| crystal | symmetry | functional | total-energy difference E − E(ordered Cc) [meV per atom] |
|---|---|---|---|
| MgZn3O4 | Pm | rigid-ion Morse (force field) | -0.036 |
| YGaAlN$_3$ | P2$_1$ | PET-OMAD-S (machine-learned potential) | 0.300 |